First-principles data

SevenNet-l3i5 (machine-learned potential) gives monoclinic Li3Al2GaS6 (Cm) a polycrystalline transverse sound velocity of 2.466 km/s and a θD from elastic constants of 316.7 K.
HSE predicts that the (010) surface of double perovskite MgLa2IrO6 (8.4 Å thick) has a net magnetic moment μ of 0.10 μ_B/atom.
GGA-PBEsol predicts that a N-on-O substitution (site 1 of 2) in cubic Ba2Ir3O9 (I23) (sublattice concentration 1/18) has a density of states within about 0.4 eV of the Fermi energy of 0.550 states/eV per atom.
HISS predicts that hexagonal HfZrN2 (P-6m2) has a density of states within about 0.4 eV of the Fermi energy of 0.195 states/eV per atom.
GGA-PBEsol gives the (010) surface of orthorhombic LaO2 (Amm2) (7.4 Å thick) an electron affinity (EA) of 2.20 eV.
HSE predicts that a film with its surfaces parallel to the (10-11) planes of Ta6Mo (slab thickness ca. 8 Å, Miller indices {653} in the underlying cubic lattice, Hf substitution at the outermost Ta positions) has a WF of 3.59 eV.
SOGGA11 gives Ge substituting for Ga (site 1 of 3) in Ga5AlN6 (Pmm2) (1 in 20) (remark: doubtful: it includes the strain energy of another functional's geometry) an energy of substitution of 1.74 eV.
LDA+U predicts that the (100) surface of orthorhombic In2MnTeO8 (Cmmm) (9.9 Å thick) has a largest single-site spin moment (m_max) of 3.146 Bohr magnetons.